Q: What does GGA-PBEsol give for copper at the beryllium position in strontium tetrafluoroberyllate (P2_1/c) (1 in every 8 substituted)?
A: The ΔE_sub is 6.4 eV.